Within DFT (PBEsol), baddeleyite-type hafnia is found to have an average distance from the Hf site to its 7 nearest neighbors of 2.131 Å.